DFT results

We ran PBEsol on Ba4Pd8As4BiSb3 (Amm2, No. 38) (remark: doubtful: it relaxed to a cell whose proportions differ from the given one's by over 8%) and found that its density of states N(E) averaged over approximately EF ± 0.4 eV is 0.432 states/eV per atom and its enthalpy of mixing ΔH_mix from the I4/mmm end members BaPd2AsSb and BaPd2AsBi is 0.308 meV atom⁻¹.

We ran BLYP on SrNi2Mg3 intermetallic (P6/mmm, No. 191) and found that its density of states N(E) averaged over approximately EF ± 0.4 eV is 0.562 states/eV per atom.